Within GGA-PBEsol, ordered Rb0.5Na0.5TaO3 (Amm2) (remark: doubtful) is found to have a hole effective mass (harmonic mean over directions) of 1.516 mₑ.